DFT results

Ge [Fd-3m], interstitial F at the Lomer edge dislocation, Burgers vector 1/2⟨110⟩, line along ⟨110⟩, glide plane (001), core structure: 5/7 ring, one defect per 16.1 Å of line by DFT-r2SCAN (remark: this method missed its lab check in Si; the clean dislocation would itself be charged; the crystal between the cell's cores is strongly sheared) => binding energy to the dislocation in charge state +1 (positive = attractive) 1.11 eV
hexagonal SiC [#186], He interstitial at the C-core 90° basal Shockley partial dislocation, 4H polytype, Burgers vector 1/3⟨1-100⟩, line along ⟨11-20⟩, glide plane (0001), core structure: glide set, with the single-period reconstruction, one defect per 12.3 Å of line by DFT-r2SCAN (remark: this method missed its lab check in Si; the clean core has a lower form, which was corrected for) => segregation energy to the dislocation with E$_{F}$ at VBM + 0.51 eV, sign chosen so that positive means attraction 0.68 eV, segregation energy to the dislocation with E$_{F}$ at VBM + 2.07 eV, sign chosen so that positive means attraction 0.68 eV
cubic AlAs [#216], Mn_Al substitutional defect at a 90° Shockley partial with Al core, Burgers vector 1/6⟨112⟩, line along ⟨110⟩, glide plane (111), core structure: glide set, with the double-period reconstruction, one defect per 16.1 Å of line by dielectric-dependent r2SCAN hybrid on r2SCAN geometries (remark: the same calculation in r2SCAN missed its lab check in Si; includes the potential of a charged line, which depends on the cell) => E$_{b}$ to the dislocation (E$_{b}$ > 0 attractive), E$_{F}$ at midgap, q$_{core}$ = +1, q$_{bulk}$ = -1 0.73 eV
BAs [F-43m], Cd on B's site at the B core of the 30° Shockley partial, Burgers vector 1/6⟨112⟩, line along ⟨110⟩, glide plane (111), core structure: glide set, with its core atoms paired along the line, one defect per 13.5 Å of line by HSE06 on r2SCAN geometries (remark: the same calculation in r2SCAN missed its lab check in Si; includes the potential of a charged line, which depends on the cell) => segregation energy to the dislocation with E$_{F}$ at VBM + 0.12 eV, sign chosen so that positive means attraction 1.62 eV, segregation energy to the dislocation with E$_{F}$ at VBM + 1.16 eV, sign chosen so that positive means attraction 1.03 eV
cubic Ir [#225], substitutional Re (Ir site) at the 1/2⟨110⟩ dislocation of 60° character, dislocation with b = 1/2⟨110⟩ lying along ⟨110⟩ in the (111) slip plane, defect–image distance 8.1 Å along the line by DFT-PBEsol (remark: the same calculation in r2SCAN missed its lab check in other metals) => dislocation binding energy E$_{b}$ (E$_{b}$ > 0 means attraction) 0.23 eV
cubic Si [#227], manganese replacing silicon at the Shockley partial of 90° character, Burgers vector 1/6⟨112⟩, line along ⟨110⟩, glide plane (111), core structure: glide set, with the double-period reconstruction, one defect per 15.4 Å of line by DFT-r2SCAN (remark: this method missed its lab check) => E$_{b}$ to the dislocation (E$_{b}$ > 0 attractive), E$_{F}$ at midgap, q$_{core}$ = -1, q$_{bulk}$ = 0 1.05 eV, binding energy to the dislocation in charge state 0 (positive = attractive) 0.97 eV, binding energy to the dislocation in charge state -1 (positive = attractive) 1.17 eV
cubic BP [#216], Ge_P substitutional defect at a 30° Shockley partial with P core, Burgers vector 1/6⟨112⟩, line along ⟨110⟩, glide plane (111), core structure: glide set, with its core atoms paired along the line, one defect per 12.8 Å of line by dielectric-dependent r2SCAN hybrid on r2SCAN geometries (remark: the same calculation in r2SCAN missed its lab check in Si; includes the potential of a charged line, which depends on the cell) => binding energy to the dislocation in charge state -1 (positive = attractive) 0.95 eV
cubic Nb [#229], rhenium replacing niobium at the pure edge (1/2)⟨111⟩ dislocation, dislocation with b = 1/2⟨111⟩ lying along ⟨112⟩ in the (110) slip plane, defect–image distance 8.0 Å along the line by r2SCAN on PBEsol geometries (remark: this method missed its lab check in other metals; only the best place tried, as it's hardly bound or is repelled) => dislocation binding energy E$_{b}$ (E$_{b}$ > 0 means attraction) -0.10 eV
cubic InP [#216], As_P substitutional defect at a 90° Shockley partial with P core, Burgers vector 1/6⟨112⟩, line along ⟨110⟩, glide plane (111), core structure: glide set, with the double-period reconstruction, one defect per 16.7 Å of line by DFT-r2SCAN (remark: this method missed its lab check in Si) => segregation energy to the dislocation with E$_{F}$ at VBM + 0.49 eV, sign chosen so that positive means attraction 0.10 eV, segregation energy to the dislocation with E$_{F}$ at VBM + 1.03 eV, sign chosen so that positive means attraction 0.10 eV
cubic GaAs [#216], substitutional Ge on the As site at the Ga core of the Lomer edge dislocation, Burgers vector 1/2⟨110⟩, line along ⟨110⟩, glide plane (001), core structure: 5/7 ring, one defect per 16.0 Å of line by DFT-r2SCAN (remark: this method missed its lab check in Si; may be much too strong, as the cell's other dislocations add to the shear; the clean dislocation would itself be charged; includes the potential of a charged line, which depends on the cell; the crystal between the cell's cores is strongly sheared) => binding energy to the dislocation in charge state -1 (positive = attractive) 0.27 eV
cubic GaSb [#216], substitutional Si on the Sb site at the Ga-core 30° Shockley partial, Burgers vector 1/6⟨112⟩, line along ⟨110⟩, glide plane (111), core structure: glide set, with its core atoms paired along the line, one defect per 17.3 Å of line by dielectric-dependent r2SCAN hybrid on r2SCAN geometries (remark: the same calculation in r2SCAN missed its lab check in Si; only the best place tried, as it's hardly bound or is repelled; includes the potential of a charged line, which depends on the cell; an electronic state is unsure) => binding energy to the dislocation in charge state -1 (positive = attractive) -0.01 eV
cubic ZnSe [#216], interstitial copper at the 30° Shockley partial with an selenium core, Burgers vector 1/6⟨112⟩ on the (111) glide plane, line ∥ ⟨110⟩, lowest core energy found, defect spacing 16.0 Å along the line by DFT-r2SCAN (remark: this method missed its lab check in Si; includes the potential of a charged line, which depends on the cell) => binding energy to the dislocation in charge state +1 (positive = attractive) 1.57 eV